DFT results

Formula	Symmetry	Theory	Remark	Result
Mg$_{3}$Ru$_{2}$PtSn$_{3}$	P-62m	DFT (r2SCAN)	metallic, and in good metals electrons carry most of the heat	B/G 2.27; P-wave velocity V$_{P}$ 4.65 km s⁻¹; transverse speed of sound 2.45 km s⁻¹; mean sound velocity v$_{m}$ 2.74 km s⁻¹; Debye temperature θ$_{D}$ 313 K; theoretical minimum κ$_{L}$ 0.78 W/mK
Mn$_{2}$CuGa$_{4}$	I4/mmm	DFT (r2SCAN)	-	worst-axis ρ$_{0λ}$ 13.9 ×10⁻¹⁶ Ω m²; spin polarization of the current 35 %
Na₃Bi₂UTe₆	C2/m	r2SCAN+rVV10	-	largest sphere-integrated spin magnetisation 2.81 μB
ScTaRu$_{2}$	P4/mmm	DFT (r2SCAN)	-	absorption cross section per particle volume (C$_{abs}$/V) for a small sphere immersed in water, 400 to 700 nm 8.3 μm²/μm³; absorption cross section per particle volume (C$_{abs}$/V) for a small sphere immersed in water, 700 to 1350 nm 3.9 μm²/μm³
SrSiAs$_{2}$	I-42d	r2SCAN+rVV10	-	avg. Bader charge (Sr) 1.46 e; avg. Bader charge (Si) 1.36 e; avg. Bader charge (As) -1.41 e
TbFe₂Si₂	I4/mmm	DFT (r2SCAN)	-	G 72.6 GPa; tensile modulus 184 GPa; Poisson ratio 0.27; density 6.94 g/cm³; inverse volume compressibility 131 GPa; elastic anisotropy (universal index) 0.45
NbFe4Ir	F-43m	DFT (r2SCAN)	-	net spin moment 1.67 μB per atom
Sc$_{2}$CoSn$_{6}$	Cmmm	DFT (r2SCAN)	-	elastic constant C$_{44}$ 38.3 GPa; elastic constant C$_{55}$ 60.1 GPa; elastic constant C$_{66}$ 42.3 GPa
Ta$_{3}$Se$_{4}$S$_{2}$	P3m1	r2SCAN+rVV10	-	average Bader volume of Ta 13.5 Å³; average Bader volume of Se 26.7 Å³; average Bader volume of S 25.5 Å³
CaFe$_{2}$(SeO$_{3}$)$_{4}$	P1	r2SCAN+U	-	avg. Bader charge (Ca) 1.69 e; avg. Bader charge (Fe) 1.99 e; avg. Bader charge (Se) 2.08 e; avg. Bader charge (O) -1.17 e
SrGa$_{2}$B$_{2}$O$_{7}$	Cmcm	r2SCAN shifted to the HSE06 gap	-	long-wavelength refractive index 1.70; high-frequency relative permittivity 2.88; refractive index at a wavelength of 589 nm 1.71; long-wavelength Δn 0.064; birefringence at 589 nm 0.066; Abbe number 62
ScPdAgAu	I-4m2	DFT (r2SCAN)	-	formation energy from the elements -0.62 eV/atom